Calculated properties

[AM05] Mn2Fe3 (space group Fmmm, no. 69) (remark: doubtful: it includes the strain energy of another functional's geometry): energy of formation = 0.05 eV per atom